At the revPBE level, zincblende SiSn (-1% uniaxial strain along [111]) shows a mean atomic volume of 28.3 Å3/atom. According to r2SCAN, LiCdPtSn in F-43m (remark: without LO-TO splitting) has a highest phonon wavenumber at q = 0 (without LO–TO splitting) of 299 cm-1.